DFT results

GGA-PBEsol predicts that MgS₄TeZn₄ in P1 has a bulk modulus K of 67 GPa. GGA-PBEsol predicts that Al₂Au₂S₃Se in Cm has an average volume per atom of 23.1 Å^3/atom. WC predicts that HfMg₆O₈ in Fm-3m (remark: doubtful: it includes the strain energy of another functional's geometry) has a formation energy of -3.01 eV per atom. GGA-PBEsol predicts that Cs₂H₄Pd in P4₂/mnm (+2.4% uniaxial strain along [001]) has a frequency of the lowest Γ-point optical mode (negative values denote imaginary frequencies) of 30.69 cm-1, a mean electronic dielectric constant ε∞ of 3.027, an orientationally averaged refractive index in the long-wavelength limit of 1.740 and a birefringence Δn (ne − no) of 0.025.